Simulation summary

reaction Ir(PF<sub>3</sub>)<sub>3</sub>⁺(g) → Ir(PF<sub>3</sub>)<sub>2</sub>⁺(g) + PF<sub>3</sub>(g)
functional: ωB97M-V//ωB97X-D3(BJ)
remark: not checked against measurements
fragmentation energy at 0 K: 1.96 eV

gas-phase dissociation SnCl2(NMe2)2⁻ → SnCl(NMe2)2 + Cl⁻
functional: ωB97M-V//ωB97X-D3(BJ)
remark: not checked against measurements
fragmentation energy at 0 K: 1.70 eV

unimolecular decomposition of the free RhOI cation to I + RhO⁺
functional: ωB97M-V//ωB97X-D3(BJ)
remark: not checked against measurements; a ground state's spin is unsure
fragmentation energy at 0 K: 1.57 eV

the gas-phase dissociation SiMe2(NiPr2)⁺ → SiMe(NiPr2) + CH3⁺
functional: ωB97M-V//ωB97X-D3(BJ)
remark: not checked against measurements
fragmentation energy at 0 K: 6.60 eV

unimolecular decomposition of the free SiF<sub>2</sub>ClI cation to I + SiF<sub>2</sub>Cl⁺
functional: ωB97M-V//ωB97X-D3(BJ)
remark: not checked against measurements
fragmentation energy at 0 K: 1.69 eV

gas-phase dissociation Nb(OMe)3⁻ → Nb(OMe)2⁻ + OCH3
functional: ωB97M-V//ωB97X-D3(BJ)
remark: not checked against measurements
fragmentation energy at 0 K: 3.59 eV

Ir + F⁻ dissociation channel of gas-phase IrF⁻
functional: ωB97M-V//ωB97X-D3(BJ)
remark: not checked against measurements; includes a large, rough spin-orbit shift
fragmentation energy at 0 K: 2.45 eV

loss of F⁺ from gas-phase ReOF<sub>5</sub>⁺ leaving neutral ReOF<sub>4</sub>
functional: ωB97M-V//ωB97X-D3(BJ)
remark: not checked against measurements
fragmentation energy at 0 K: 7.12 eV

loss of F⁻ from gaseous CF<sub>3</sub>Br⁻ to give CF<sub>2</sub>Br
functional: ωB97M-V//ωB97X-D3(BJ)
remark: not checked against measurements
fragmentation energy at 0 K: 2.70 eV

gas-phase dissociation AlH(SMe)⁺ → AlH⁺ + SMe
functional: ωB97M-V//ωB97X-D3(BJ)
remark: not checked against measurements
fragmentation energy at 0 K: 3.64 eV

the gas-phase dissociation SnHMe2⁺ → SnHMe + CH3⁺
functional: ωB97M-V//ωB97X-D3(BJ)
remark: not checked against measurements
fragmentation energy at 0 K: 4.80 eV

unimolecular decomposition Mn(OH)(CO)3⁻ → OH + Mn(CO)3⁻ in vacuum
functional: ωB97M-V//ωB97X-D3(BJ)
remark: not checked against measurements; the double hybrid and the other functionals disagree; a ground state's spin is unsure; spin-contaminated
fragmentation energy at 0 K: 4.42 eV

gas-phase dissociation Mo(NtBu)(NH2)2⁺ → Mo(NH2)2⁺ + NtBu
functional: ωB97M-V//ωB97X-D3(BJ)
remark: not checked against measurements
fragmentation energy at 0 K: 5.13 eV

gas-phase elimination of the SH⁻ anion from PH<sub>2</sub>(SH)⁻ to leave PH<sub>2</sub>
functional: ωB97M-V//ωB97X-D3(BJ)
remark: not checked against measurements
fragmentation energy at 0 K: 0.59 eV

unimolecular decomposition of the free IrH<sub>2</sub>Cl cation to Cl + IrH<sub>2</sub>⁺
functional: ωB97M-V//ωB97X-D3(BJ)
remark: not checked against measurements
fragmentation energy at 0 K: 3.04 eV

gas-phase dissociation As(SiMe3)Cl2⁻ → AsCl2⁻ + SiMe3
functional: ωB97M-V//ωB97X-D3(BJ)
remark: not checked against measurements; a ground state's spin is unsure
fragmentation energy at 0 K: 2.67 eV

the gas-phase dissociation GaMe3⁺ → GaMe2⁺ + CH3
functional: ωB97M-V//ωB97X-D3(BJ)
remark: not checked against measurements
fragmentation energy at 0 K: 0.54 eV

the gas-phase dissociation SnMe4⁺ → SnMe3 + CH3⁺
functional: ωB97M-V//ωB97X-D3(BJ)
remark: not checked against measurements
fragmentation energy at 0 K: 4.11 eV

gas-phase dissociation tBuSH⁻ (in loosely held pieces) → tBu⁻ + SH, parent molecule: tert-butanethiol
functional: ωB97M-V//ωB97X-D3(BJ)
remark: not checked against measurements; the ion is at best metastable
fragmentation energy at 0 K: 2.68 eV

the gas-phase dissociation CoF4⁺ → CoF3⁺ + F
functional: ωB97M-V//ωB97X-D3(BJ)
remark: not checked against measurements; the double hybrid and the other functionals disagree; a ground state's spin is unsure
fragmentation energy at 0 K: 0.68 eV

the gas-phase dissociation MnO2Cl⁺ → MnO2⁺ + Cl
functional: ωB97M-V//ωB97X-D3(BJ)
remark: not checked against measurements; the double hybrid and the other functionals disagree; spin-contaminated; a ground state's spin is unsure
fragmentation energy at 0 K: 2.22 eV

loss of Br⁻ from gaseous BClBr<sub>2</sub>⁻ to give BClBr
functional: ωB97M-V//ωB97X-D3(BJ)
remark: not checked against measurements
fragmentation energy at 0 K: 1.70 eV

Se + Br⁻ dissociation channel of gas-phase SeBr⁻
functional: ωB97M-V//ωB97X-D3(BJ)
remark: not checked against measurements
fragmentation energy at 0 K: 1.42 eV

gas-phase dissociation RhCp2⁻ → RhCp⁻ + Cp
functional: ωB97M-V//ωB97X-D3(BJ)
remark: not checked against measurements
fragmentation energy at 0 K: 3.53 eV

gas-phase dissociation ScH(OMe)2⁻ → Sc(OMe)2⁻ + H
functional: ωB97M-V//ωB97X-D3(BJ)
remark: not checked against measurements
fragmentation energy at 0 K: 2.75 eV

the gas-phase dissociation OsOF3⁻ → OsF3⁻ + O
functional: ωB97M-V//ωB97X-D3(BJ)
remark: not checked against measurements
fragmentation energy at 0 K: 6.01 eV

loss of Cl⁻ from gaseous SnOCl⁻ to give SnO
functional: ωB97M-V//ωB97X-D3(BJ)
remark: not checked against measurements
fragmentation energy at 0 K: 1.59 eV

loss of F⁻ from gaseous SiF<sub>3</sub>Cl⁻ to give SiF<sub>2</sub>Cl
functional: ωB97M-V//ωB97X-D3(BJ)
remark: not checked against measurements
fragmentation energy at 0 K: 3.66 eV

unimolecular decomposition of the free MoCl<sub>3</sub> cation to Cl + MoCl<sub>2</sub>⁺
functional: ωB97M-V//ωB97X-D3(BJ)
remark: not checked against measurements
fragmentation energy at 0 K: 3.52 eV

the gas-phase dissociation SnF4(thf)⁻ (in loosely held pieces) → SnF4⁻ + THF, thf: tetrahydrofuran
functional: ωB97M-V//ωB97X-D3(BJ)
remark: not checked against measurements
fragmentation energy at 0 K: 0.36 eV

O atom loss from the rearranged gas-phase ReO<sub>3</sub>H⁺ ion to give ReO<sub>2</sub>H⁺
functional: ωB97M-V//ωB97X-D3(BJ)
remark: not checked against measurements
fragmentation energy at 0 K: 6.21 eV

the gas-phase dissociation CHClI⁺ → CHI + Cl⁺
functional: ωB97M-V//ωB97X-D3(BJ)
remark: not checked against measurements; a ground state's spin is unsure
fragmentation energy at 0 K: 8.73 eV